First-principles data

r²SCAN predicts that the (20-1) surface of Sc5AsTe5 (C2/m) has a surface formation energy of 0.5 J m-2.

r²SCAN+DMFT at 600 K with a fixed double counting gives LaFe9Si4 (I4/mcm) a relative resistivity variation (assumed scattering rate 1/τ → 0.1/τ) of 9 %, a DMFT power factor in the paramagnetic state at 600 K of 0.0 μW/(cm K²) and a paramagnetic DMFT electronic thermal conductivity at 600 K of 11.9 W m⁻¹ K⁻¹.

Boltzmann equation in the hybrid HSE06 gives InRhF6 (R-3) a coherence fraction κC/κL at 300 K (HSE06, BTE) of 3.51 %, a κL anisotropy (max/min) at 300 K from the HSE06 phonon BTE of 1.55, a lattice contribution to the thermal conductivity at 300 K, minimized over direction (Boltzmann equation, HSE06 hybrid functional) of 6.92 W m⁻¹ K⁻¹, a HSE06 average phonon linewidth-to-frequency ratio at 300 K of 2.7 % and a HSE06 lattice thermal conductivity κ_lat at 300 K, averaged over x, y and z of 8.19 W m⁻¹ K⁻¹.

r²SCAN predicts that Li4WO5 (I4) has a D_calc of 5.48 g/cm3, an E_hull (compound itself excluded from the hull) of 30 meV per atom and an E_coh of 5.21 eV per atom.

r²SCAN gives BaPdGa (P213) a redness minus yellowness (a* − b*) of -13.7.

HSE predicts that Pr6Ga11NbO28 (C2) (remark: 4f levels left out) has a calculated Eg of 5.0 eV.

r²SCAN, with independent particles gives Sc5Zr5Ga6 (Amm2) a film extinction coefficient at 248 nm of 1.74 and an optical constant n of the film at a wavelength of 248 nm of 2.26.

HSE gives CuCd2GaS4 (I-42m) a magnetic moment of 0.0 μB per atom.